{"formula": "Mg₂MnS₆Ti₂", "sg": "C2/m, No. 12", "xc": "r²SCAN", "magnitude of e²qQ/h at the Mn site [MHz]": 16.5, "max. NQR freq. (Mn) [MHz]": 4.89, "EFG Vzz (Ti) [×10²¹ V/m²]": -2.76, "asymmetry parameter of the electric field gradient at Ti": 0.94, "magnitude of e²qQ/h at the Ti site [MHz]": 16.5, "max. NQR freq. (Ti) [MHz]": 3.20}
{"formula": "AlIrMnRu", "sg": "F4̄3m, No. 216", "xc": "r²SCAN", "ħω_p (intraband, unscreened) [eV]": 3.85, "lowest bulk plasmon energy [eV]": 19.95, "solar-weighted absorptance of an optically thick sample [%]": 46, "visible light transmittance of a 10 nm film [%]": 18, "⟨ε2^inter⟩ (800–2500 nm)": 22}